Simulation summary

Calculations on an YCo5(11-21)/AlTaO4(010) stack with r2SCAN+rVV10 yield a shortest distance across of 2.16 Å and an interface dipole of 0.450 eV.

Calculations on Au(111)/Nd2O3(0001) with r2SCAN+rVV10 with HSE06 band edges (remark: this method failed a lab check: a barrier's change between two metals on one substrate; 4f levels left out) yield an electron barrier of 2.84 eV and a hole barrier of 2.43 eV.